Computed values

Compound, Symmetry, Method, Phonon energy below which half of the resistivity at 77 K lies [meV]
YNiGe3, Cmmm, DFT (r2SCAN), 12